DFT results

| crystal | system | method | mean Ru-Ru anchoring bond length, pre-kick [Å] | average Ru-H bond length to the surface before the kick [Å] | pre-recoil Bader charge QB of the Ru that receives the kick [e] | mean partial charge from Bader analysis on the hydrogen attached to it before momentum transfer [e] | mean partial charge from Bader analysis on the ruthenium attached to it before momentum transfer [e] |
|---|---|---|---|---|---|---|---|
| Ru(0001), with a full layer of H in fcc hollows | recoil ejection of Ru from the surface, kick along the outward normal to the Ru atom, which has 9 Ru-Ru and 3 Ru-H bonds to the surface and lies 1.04 Å below the highest atom, 1.01 nm² cell at 0 K | r2SCAN meta-GGA | 2.67 | 1.87 | 0.18 | -0.21 | 0.13 |